Q: What does r²SCAN+rVV10 give for Hg$_3$Tl$_2$PoTe$_3$ (space group No. 2)?
A: The enthalpy of formation is -0.21 eV atom⁻¹.